1. HfPdNi2Ge2 (P4mm, No. 99): r2SCAN resistivity at 300 K 73.0 μΩ cm
2. Au2AgZn4 (R-3m, No. 166), at the lattice parameters of Au2CuZn4: r2SCAN resistivity at 300 K 7.7 μΩ cm
3. Mg3Zr (P-6m2): PBEsol resistivity at 300 K 19.2 μΩ cm
4. TaPd2Ga (P4/mmm, No. 123): PBEsol resistivity at 300 K 17.3 μΩ cm
5. TiWCAs (P63mc, No. 186): PBEsol resistivity at 300 K 27.9 μΩ cm
6. Sr2Ga2Al (Immm, No. 71): r2SCAN resistivity at 300 K 56.0 μΩ cm
7. NbNiGe (F-43m, No. 216): PBEsol (remark: doubtful: two programs disagree under PBEsol) resistivity at 300 K 90.6 μΩ cm
8. PtPdNi2Si2 (P4mm, No. 99): r2SCAN resistivity at 300 K 10.9 μΩ cm
9. TiIrRhGa (I-4m2): PBEsol resistivity at 300 K 16.7 μΩ cm
10. CoNi3Si8 (Pm-3m, No. 221), -1.5% strain applied along the [110] axis: PBEsol resistivity at 300 K 8.3 μΩ cm
11. Ti6InSi (P-6m2, No. 187): r2SCAN resistivity at 300 K 122.8 μΩ cm
12. CoMgSb (F-43m, No. 216): PBEsol resistivity at 300 K 12.2 μΩ cm
13. PtCd3 (Pmmm, No. 47), at the lattice parameters of PtAu3: PBEsol resistivity at 300 K 4.3 μΩ cm
14. Ta4W2Ti3 (P-3m1, No. 164), at the lattice parameters of Ta4W2Mo3: PBEsol resistivity at 300 K 38.9 μΩ cm
15. MgScCu (Cmcm, No. 63), at the lattice parameters of MgScPt: PBEsol resistivity at 300 K 26.0 μΩ cm
16. LaCu (R-3m, No. 166), at the lattice parameters of SrCu: r2SCAN resistivity at 300 K 96.7 μΩ cm